Simulation summary

According to r²SCAN+rVV10, Ge3Te4 (01-15) (R-3m) has a work function of 4.65 eV.